Task: estimate the r²SCAN result for Mg2BiAsP2 (space group P1) (remark: doubtful: the cell and its end members may not have kept one structure).
Answer: mixing energy relative to Mg2AsP3 and Mg2Bi3As in the C2 structure 26.24 meV per atom